With PBEsol, we obtain for the band of the Si-O stretch of OH bonded to Hf and Si (one mode per cell) at the reacting site after the step O-Hf(C5H5)(OH)2* + H2O → O-Hf(OH)3* + CpH (earlier: HfCp(NMe2)3 binds at O-H and loses NMe2 as HNMe2, then H2O replaces the grafted group's NMe2 with OH, releasing HNMe2 (twice)) on α-cristobalite SiO2(101) with 4.9 single silanols per nm² (1.6 nm² cell) (remark: such values missed their lab check in r2SCAN+rVV10; the product may have lower forms) a harmonic wavenumber of 885 cm-1.